With r2SCAN meta-GGA, we obtain for tetragonal B2Ru5SiTa2 [P4/mbm, #127] a nearest-neighbour Ru–B distance of 2.17 Å, a nearest-neighbour Ru–Si distance of 2.52 Å and a nearest-neighbour Ta–B distance of 2.58 Å.